{"compound": "4H-carborundum", "space_group": "P6_3mc, hexagonal", "system": "nearest-neighbor Ti_Si–P_Si pair, 4H structure, charge state 0, defect point group C1", "method": "HSE06 at r2SCAN's lattice", "mean separation of the defect's phosphorus atom from 2 neighbouring carbon atoms [Å]": 1.783}